Calculated properties

According to r2SCAN+rVV10, R-3m CuCrO2(1-102) on I-4 ZnAl2Te4(100) has a work of separation of 0.280 J/m², a shortest distance across of 2.94 Å and an interface dipole of 0.242 eV.

At the r2SCAN+rVV10 level, Fd-3m LaNi2(100) on I-42m Cu2WS4(001) (remark: this method failed a lab check: work of separation) shows a work of separation of 1.78 J/m².

According to r2SCAN+rVV10, rhombohedral Ba3Nb2O8(0001) deposited on hexagonal GaS(0001) has a work of separation of 0.260 J/m², a shortest distance across of 3.56 Å and an interface dipole of -0.409 eV.

According to r2SCAN+rVV10, monoclinic TaSe3(10-2) deposited on tetragonal MgGeAs2(110), lattice match 2 (remark: this method failed a lab check: work of separation) has a work of separation of 0.151 J/m².

At the r2SCAN+rVV10 level, rhombohedral NaHF2(11-20) deposited on hexagonal AlN(11-20) shows a work of separation of 2.82 J/m², a shortest distance across of 1.02 Å and an interface dipole of -1.72 eV.

At the r2SCAN+rVV10 level, C2/c ZnSiO3(100) on R-3 ScCl3(0001) shows a work of separation of 0.314 J/m², a shortest distance across of 2.54 Å and an interface dipole of 0.859 eV.

According to r2SCAN+rVV10, hexagonal AlN(11-20) deposited on monoclinic ScAl3N4(010) [wurtzite (11-20)] has a work of separation of 4.63 J/m², a shortest distance across of 1.87 Å and an interface dipole of 0.891 eV.

At the r2SCAN+rVV10 level, cubic Cu(111) deposited on orthorhombic Ag3PS4(100), lattice match 2 (remark: this method failed a lab check: work of separation) shows a work of separation of 1.29 J/m².

According to r2SCAN+rVV10, cubic Ar(100) deposited on cubic LiF(100) has a work of separation of 0.0919 J/m², a shortest distance across of 3.65 Å and an interface dipole of 0.0531 eV.

According to r2SCAN+rVV10, hexagonal V2GaC(0001) deposited on cubic TiN(100) has a work of separation of 3.03 J/m², a shortest distance across of 2.04 Å and a contact potential of 1.97 eV.

At the r2SCAN+rVV10 level, cubic Na(110) deposited on orthorhombic LaRh(010) shows a work of separation of 0.671 J/m², a shortest distance across of 3.14 Å and a contact potential of 0.0643 eV.

At the r2SCAN+rVV10 level, cubic Cu(111) deposited on hexagonal Cr2AlC(0001) shows a work of separation of 4.19 J/m², a shortest distance across of 2.36 Å and a contact potential of 0.265 eV.